At the LAK on r2SCAN geometries level, an O atom (bonded to 1 Ga and 2 Zn; 3.27 Å from the defect) at an O vacancy (charge +2; the missing O was bonded to 2 Ga and 2 Zn; nearest metals Ga at 2.1 Å, Zn at 2.4 Å, Zn at 2.8 Å, Ga at 3.0 Å and Zn at 3.4 Å) in amorphous Ga-Zn oxide (Ga:Zn = 1:2) (remark: such values missed their lab check; a learned potential made the glass; includes a lasting rearrangement of the glass) shows a quadrupole coupling C_Q of ¹⁷O of 4.88 MHz. At the DFT (r2SCAN) level, an O atom (bonded to 1 In, 1 Ga and 1 Zn; 3.26 Å from the defect) at an O vacancy (charge 0; the missing O was bonded to 1 In, 1 Ga and 2 Zn; nearest metals Ga at 1.5 Å, In at 1.9 Å, Zn at 2.4 Å, Zn at 2.5 Å and Zn at 3.6 Å) in amorphous InGaZnO4 of low density (5.24 g/cm³) (remark: such values missed their lab check; a learned potential made the glass) shows a quadrupole coupling C_Q of ¹⁷O of 4.53 MHz and a field-gradient asymmetry η of 0.88.